Simulation summary

When Si replacing Al in AlInAg2Se4 [I-4] (substitution level 1/4) is calculated with DFT (PBEsol), the calculated widest gap near the Fermi level is 0.328 eV and the calculated gap between filled and empty levels is 0.000 eV.